Computed values

1. niobium germanide Nb5Ge3 (space group I4/mcm): HSE06 average volume per atom 17 A^3/atom
2. Zr-Rh-Al compound ZrRhAl5 (space group P4/mmm), under biaxial strain of -1.6% in the (100) plane: SevenNet-l3i5 (machine-learned potential) average volume per atom 17 A^3/atom
3. CrFCl2 (space group Immm), +1% biaxial strain in the (001) plane: r2SCAN+rVV10 average volume per atom 19 A^3/atom
4. inverse Heusler Mn2CoSi (space group F-43m): MACE-MPA-0 (machine-learned potential) average volume per atom 11 A^3/atom
5. PdNi5Te6Se2 (space group R3m), 0.5 GPa: PBEsol average volume per atom 20 A^3/atom
6. ordered In0.8Ga0.2Sb (space group I-4): HISS average volume per atom 33 A^3/atom
7. Ta-W compound TaW2 (space group Fd-3m): optB88-vdW average volume per atom 17 A^3/atom
8. ordered Hf2.5Zr0.5Se4 (space group P1), uniaxial [001] strain of +1%: PET-MAD-S 1.6 (machine-learned potential) average volume per atom 22 A^3/atom
9. ordered Zr0.5Hf0.5O2 (space group R-3m): LAK average volume per atom 11 A^3/atom
10. Ba2CaSe2F2 (space group P-4m2): MS0 average volume per atom 27 A^3/atom
11. cadmium beryllium sulfide Cd3Be2S5 (space group Imm2): PBEsol average volume per atom 20 A^3/atom
12. lithium calcium zirconium arsenide Li2CaZrAs4 (space group P4mm), under biaxial strain of -0.75% in the (110) plane: LAK average volume per atom 19 A^3/atom
13. YSiGe (space group P63/mmc): PBEsol average volume per atom 20 A^3/atom
14. Hf4CO (space group Pmm2): MACE-MPA-0 (machine-learned potential) average volume per atom 16 A^3/atom
15. Mo-Cu compound MoCu2 (space group I4/mmm): HSE06 average volume per atom 13 A^3/atom
16. ordered SrSe0.25Te0.75 (space group Cmmm), uniaxial [100] strain of -1.2%: r²SCAN average volume per atom 36 A^3/atom